DFT results

the reaction Zn(C2H5)2F* → Zn(C2H5)2* + F* on Mo(110) by harmonic transition-state theory on r2SCAN+rVV10//rev-vdW-DF2 (remark: the same calculation in rev-vdW-DF2 missed its lab check on barriers; a bond is so stretched that an adsorbate may be little more than its pieces; the path may not begin at the reactant's pose; no saddle was found on the path) => log10 of the forward rate constant in s⁻¹ at 200 °C 12.9, log10 of the forward rate constant in s⁻¹ at 300 °C 13.0, log10 of the forward rate constant in s⁻¹ at 400 °C 13.1
the reaction Ti(C2H5)(CH3)Cl2* → Ti(CH3)Cl2* + C2H5* on Al-terminated γ-TiAl(110) by harmonic transition-state theory on r2SCAN+rVV10//rev-vdW-DF2 (remark: the same calculation in rev-vdW-DF2 missed its lab check on barriers; the energy of spin polarization is rev-vdW-DF2's; the slab's lower magnetic state isn't used) => log10 of the forward rate constant in s⁻¹ at 200 °C 6.1, log10 of the forward rate constant in s⁻¹ at 300 °C 7.4, log10 of the forward rate constant in s⁻¹ at 400 °C 8.4, log10 of the reverse rate constant in s⁻¹ at 300 °C, per site at unit coverages 9.9
reaction OH* → H* + O* on N-terminated ε-TaN(10-11) by harmonic transition-state theory on RPBE//rev-vdW-DF2 => log10 of the forward rate constant in s⁻¹ at 200 °C 7.3, log10 of the forward rate constant in s⁻¹ at 300 °C 8.3, log10 of the forward rate constant in s⁻¹ at 400 °C 9.0, log10 of the reverse rate constant in s⁻¹ at 300 °C, per site at unit coverages -1.8
breakdown of CH2C already adsorbed on tungsten (110) into CH2* and adsorbed C by harmonic transition-state theory on optB88-vdW//rev-vdW-DF2 (remark: the same calculation in rev-vdW-DF2 missed its lab check on barriers) => log10 of the forward rate constant in s⁻¹ at 200 °C 0.6, log10 of the forward rate constant in s⁻¹ at 300 °C 2.8, log10 of the forward rate constant in s⁻¹ at 400 °C 4.4, log10 of the reverse rate constant in s⁻¹ at 300 °C, per site at unit coverages -0.1
the reaction Ru(dmpd)2* + O* → Ru(dmpd)* + CH3C(CH2)CHC(CH3)CH2O* on Ru(0001), dmpd: 2,4-dimethylpentadienyl by harmonic transition-state theory on RPBE//rev-vdW-DF2 (remark: only an estimate, as no saddle converged) => lg(k_f/s⁻¹) at 200 °C, site-normalised, unit coverages -4.7, lg(k_f/s⁻¹) at 300 °C, site-normalised, unit coverages -1.4, lg(k_f/s⁻¹) at 400 °C, site-normalised, unit coverages 1.0, log10 of the reverse rate constant in s⁻¹ at 300 °C, per site at unit coverages -9.6
the reaction OC(O)CC(O)CF2O* → OC(O)CC(O)CFO* + F* on Cu(111) by harmonic transition-state theory on RPBE//rev-vdW-DF2 => log10 of the forward rate constant in s⁻¹ at 200 °C 11.0, log10 of the forward rate constant in s⁻¹ at 300 °C 11.3, log10 of the forward rate constant in s⁻¹ at 400 °C 11.5, log10 of the reverse rate constant in s⁻¹ at 300 °C, per site at unit coverages 0.6
the reaction H2O* + O* → 2 OH* on Ni(111) by harmonic transition-state theory on optB88-vdW//rev-vdW-DF2 (remark: the same calculation in rev-vdW-DF2 missed its lab check on barriers; a lower minimum lies just before the saddle) => lg(k_f/s⁻¹) at 200 °C, site-normalised, unit coverages 8.9, lg(k_f/s⁻¹) at 300 °C, site-normalised, unit coverages 9.4, lg(k_f/s⁻¹) at 400 °C, site-normalised, unit coverages 9.8
reaction of adsorbed Mo(NH2)Br to form adsorbed Mo(HBr)(NH) at the molybdenum/nitrogen-terminated (001) face of beta-phase Mo2N by harmonic transition-state theory on rev-vdW-DF2 (remark: this method missed its lab check on barriers; the program warned about an electronic state; only an estimate, as no saddle converged) => log10 of the forward rate constant in s⁻¹ at 200 °C -13.3, log10 of the forward rate constant in s⁻¹ at 300 °C -8.4, log10 of the forward rate constant in s⁻¹ at 400 °C -4.9
reaction Al(dmap)(CH3)* → Al(CH3)* + dmap* on Al-terminated θ-CuAl2(001), dmap: 1-dimethylamino-2-propoxide by harmonic transition-state theory on rev-vdW-DF2 (remark: this method missed its lab check on barriers; the surface itself rearranges) => log10 of the forward rate constant in s⁻¹ at 200 °C 3.6, log10 of the forward rate constant in s⁻¹ at 300 °C 5.2, log10 of the forward rate constant in s⁻¹ at 400 °C 6.3, log10 of the reverse rate constant in s⁻¹ at 300 °C, per site at unit coverages 6.2
reaction IrCl3* + Si* → IrCl2* + SiCl* on Si-terminated IrSi(011) (axes b < a < c) by harmonic transition-state theory on rev-vdW-DF2 (remark: this method missed its lab check on barriers; a bond is so stretched that an adsorbate may be little more than its pieces; the surface itself rearranges; a lower path, on which other bonds change too, may exist; the path may not begin at the reactant's pose) => lg(k_f/s⁻¹) at 200 °C, site-normalised, unit coverages 9.3, lg(k_f/s⁻¹) at 300 °C, site-normalised, unit coverages 9.9, lg(k_f/s⁻¹) at 400 °C, site-normalised, unit coverages 10.4
SiHCl3* → SiCl3* + H* on Rh(211) by harmonic transition-state theory on r2SCAN+rVV10//rev-vdW-DF2 (remark: the same calculation in rev-vdW-DF2 missed its lab check on barriers; it probably has a faster way to split; the slab's lower magnetic state isn't used; further bonds break past the saddle) => log10 of the forward rate constant in s⁻¹ at 200 °C 12.4, log10 of the forward rate constant in s⁻¹ at 300 °C 12.5, log10 of the forward rate constant in s⁻¹ at 400 °C 12.6, log10 of the reverse rate constant in s⁻¹ at 300 °C, per site at unit coverages -5.6, log10 of the reactive sticking coefficient at 300 °C 0.0
surface reaction Ir(CH2CHCH2)3_ads → Ir(CH2CHCH2)2(CH2CHCH)_ads + H_ads on IrAl(110), Al/Ir termination by harmonic transition-state theory on optB88-vdW//rev-vdW-DF2 (remark: the same calculation in rev-vdW-DF2 missed its lab check on barriers; the barrier may be too low, as DFT didn't follow the whole path) => log10 of the forward rate constant in s⁻¹ at 200 °C 10.4, log10 of the forward rate constant in s⁻¹ at 300 °C 10.8, log10 of the forward rate constant in s⁻¹ at 400 °C 11.2, log10 of the reverse rate constant in s⁻¹ at 300 °C, per site at unit coverages -10.3, log10 of the reactive sticking coefficient at 300 °C -1.0